Simulation summary

DFT (r2SCAN) predicts that an O atom (bonded to 3 Ga; 3.45 Å from the defect) at an O vacancy holding two H (charge +2; as one H on metal and a hydroxyl; the missing O was bonded to 3 Ga; nearest metals Ga at 1.9 Å, Ga at 2.3 Å, Ga at 2.5 Å, Ga at 2.7 Å and Ga at 2.9 Å) in amorphous Ga2O3 (remark: not checked against measurements; a learned potential made the glass; without the cell's charged background, about 0.2 eV higher per unit of positive charge; with the core hole its sign may differ) has an initial-state O 1s binding-energy shift (relative to its element's mean in the defect-free film) of 0.57 eV and an initial-state O 1s binding-energy shift (relative to the same atom without the defect) of 0.30 eV. DFT (r2SCAN) predicts that an O atom (bonded to 4 In; 3.45 Å from the defect) at interstitial H (charge -1; as a hydroxyl; nearest metals Zn at 2.5 Å, Zn at 2.7 Å, In at 2.8 Å, In at 2.8 Å and In at 3.0 Å) in amorphous oxide of In and Zn in the atomic ratio 1:1 (remark: not checked against measurements; a learned potential made the glass; it may ionize in a larger cell; metals trap two of the electrons, and in HSE06 such forms are almost never as stable as charge +1; without the cell's charged background, about 0.2 eV higher per unit of positive charge; with the core hole its sign may differ) has an initial-state O 1s binding-energy shift (relative to its element's mean in the defect-free film) of -0.15 eV and an initial-state O 1s binding-energy shift (relative to the same atom without the defect) of 0.02 eV. DFT (r2SCAN) gives an O atom (bonded to 3 Ga; 2.65 Å from the defect) at an O vacancy holding two H (charge 0; as two H on metals; the missing O was bonded to 2 In and 2 Ga; nearest metals Ga at 2.0 Å, Ga at 2.0 Å, In at 2.6 Å, In at 2.6 Å and Ga at 3.5 Å) in amorphous oxide of In and Ga in the atomic ratio 2:1 (remark: not checked against measurements; a learned potential made the glass; with the core hole its sign may differ) an initial-state O 1s binding-energy shift (relative to its element's mean in the defect-free film) of 0.58 eV and an initial-state O 1s binding-energy shift (relative to the same atom without the defect) of 0.01 eV. DFT (r2SCAN) predicts that an O atom (bonded to 4 Zn; 3.19 Å from the defect) at an O vacancy (charge +2; the missing O was bonded to 1 In and 3 Zn; nearest metals Zn at 2.2 Å, Zn at 2.4 Å, Zn at 2.4 Å, In at 2.6 Å and Zn at 3.1 Å) in amorphous oxide of In and Zn in the atomic ratio 1:3 (remark: not checked against measurements; a learned potential made the glass; without the cell's charged background, about 0.2 eV higher per unit of positive charge; with the core hole its sign may differ) has an initial-state O 1s binding-energy shift (relative to its element's mean in the defect-free film) of -0.10 eV and an initial-state O 1s binding-energy shift (relative to the same atom without the defect) of 0.10 eV. DFT (r2SCAN) predicts that an O atom (bonded to 1 In and 2 Zn; 3.33 Å from the defect) at an O vacancy (charge 0; the missing O was bonded to 1 In and 2 Zn; nearest metals Zn at 1.6 Å, Zn at 1.7 Å, In at 1.8 Å, Zn at 2.8 Å and In at 3.0 Å) in amorphous In-Ga-Zn oxide (In:Ga:Zn = 1:1:4) (remark: not checked against measurements; a learned potential made the glass; with the core hole its sign may differ) has an initial-state O 1s binding-energy shift (relative to its element's mean in the defect-free film) of -0.46 eV and an initial-state O 1s binding-energy shift (relative to the same atom without the defect) of -0.21 eV. DFT (r2SCAN) gives an O atom (of a hydroxyl; neighbours In at 2.24 Å (which has 6 O), In at 2.42 Å (5 O), In at 2.51 Å (5 O); H at 0.971 Å; 0.97 Å from the defect) at an O vacancy holding two H (charge +2; as one H on metal and a hydroxyl; the missing O was bonded to 3 In; nearest metals In at 2.0 Å, In at 2.3 Å, In at 2.7 Å, Zn at 2.8 Å and In at 3.5 Å) in amorphous oxide of In and Zn in the atomic ratio 5:1 (remark: not checked against measurements; a learned potential made the glass; without the cell's charged background, about 0.2 eV higher per unit of positive charge; with the core hole its sign may differ) an initial-state O 1s binding-energy shift (relative to its element's mean in the defect-free film) of 0.92 eV and an initial-state O 1s binding-energy shift (relative to the same atom without the defect) of 1.57 eV. DFT (r2SCAN) predicts that an O atom (bonded to 3 Ga; 3.22 Å from the defect) at an O vacancy holding one H (charge +1; as H on metal; the missing O was bonded to 3 Ga; nearest metals Ga at 1.9 Å, Ga at 2.1 Å, Ga at 2.4 Å, Ga at 3.4 Å and Ga at 3.6 Å) in amorphous oxide of In and Ga in the atomic ratio 1:5 (remark: not checked against measurements; a learned potential made the glass; includes a lasting rearrangement of the glass; without the cell's charged background, about 0.2 eV higher per unit of positive charge; with the core hole its sign may differ) has an initial-state O 1s binding-energy shift (relative to its element's mean in the defect-free film) of 0.20 eV and an initial-state O 1s binding-energy shift (relative to the same atom without the defect) of 0.12 eV. DFT (r2SCAN) gives an O atom (bonded to 3 In; 2.79 Å from the defect) at interstitial H (charge +1; as a hydroxyl; nearest metals In at 2.5 Å, In at 2.6 Å, In at 2.7 Å, In at 2.8 Å and In at 3.0 Å) in In2O3 with an amorphous structure (remark: not checked against measurements; a learned potential made the glass; without the cell's charged background, about 0.2 eV higher per unit of positive charge; with the core hole its sign may differ) an initial-state O 1s binding-energy shift (relative to its element's mean in the defect-free film) of -0.07 eV and an initial-state O 1s binding-energy shift (relative to the same atom without the defect) of 0.01 eV. DFT (r2SCAN) gives an O atom (of a hydroxyl; neighbours Zn at 1.97 Å (which has 4 O), In at 2.14 Å (6 O); H at 1.004 Å; 1.0 Å from the defect) at interstitial H (charge -1; as a hydroxyl; nearest metals Zn at 2.3 Å, In at 2.5 Å, Zn at 2.6 Å, In at 2.8 Å and In at 2.8 Å) in amorphous In-Ga-Zn oxide (In:Ga:Zn = 2:1:3) (remark: not checked against measurements; a learned potential made the glass; it may ionize in a larger cell; metals trap two of the electrons, and in HSE06 such forms are almost never as stable as charge +1; without the cell's charged background, about 0.2 eV higher per unit of positive charge; with the core hole its sign may differ) an initial-state O 1s binding-energy shift (relative to its element's mean in the defect-free film) of 0.11 eV and an initial-state O 1s binding-energy shift (relative to the same atom without the defect) of 0.34 eV. DFT (r2SCAN) gives an O atom (bonded to 2 Ga and 1 Zn; 1.56 Å from the defect) at an O vacancy (charge +2; the missing O was bonded to 1 Ga and 3 Zn; nearest metals Zn at 2.0 Å, Zn at 2.4 Å, Zn at 2.6 Å, Ga at 2.6 Å and Zn at 3.0 Å) in amorphous oxide of Ga and Zn in the atomic ratio 1:5 (remark: not checked against measurements; a learned potential made the glass; without the cell's charged background, about 0.2 eV higher per unit of positive charge; with the core hole its sign may differ) an initial-state O 1s binding-energy shift (relative to its element's mean in the defect-free film) of 0.34 eV and an initial-state O 1s binding-energy shift (relative to the same atom without the defect) of 0.52 eV. DFT (r2SCAN) predicts that an O atom (bonded to 1 In and 2 Zn; to 2 In and 2 Zn without the defect; 2.53 Å from the defect) at an O vacancy with two H 4.3 Å away (charge 0; as two H on metals; the missing O was bonded to 4 In; the metals nearest to the vacant site are In at 2.2 Å, In at 2.7 Å, In at 2.7 Å, In at 2.9 Å and Zn at 3.0 Å) in amorphous oxide of In and Zn in the atomic ratio 1:2 (remark: not checked against measurements; a learned potential made the glass; includes a lasting rearrangement of the glass; with the core hole its sign may differ) has an initial-state O 1s binding-energy shift (relative to its element's mean in the defect-free film) of -0.39 eV and an initial-state O 1s binding-energy shift (relative to the same atom without the defect) of -0.43 eV. DFT (r2SCAN) predicts that an O atom (bonded to 2 Ga and 1 Zn; 2.84 Å from the defect) at an O vacancy holding one H (charge -1; as H on metal; the missing O was bonded to 1 Ga and 3 Zn; nearest metals Ga at 1.8 Å, Zn at 2.0 Å, Zn at 2.0 Å, Zn at 2.6 Å and In at 3.3 Å) in non-crystalline In–Ga–Zn oxide with [In]:[Ga]:[Zn] = 1:3:6 (remark: not checked against measurements; a learned potential made the glass; it may ionize in a larger cell; metals trap two of the electrons, and in HSE06 such forms are almost never as stable as charge +1; without the cell's charged background, about 0.2 eV higher per unit of positive charge; with the core hole its sign may differ) has an initial-state O 1s binding-energy shift (relative to its element's mean in the defect-free film) of -0.02 eV and an initial-state O 1s binding-energy shift (relative to the same atom without the defect) of 0.13 eV.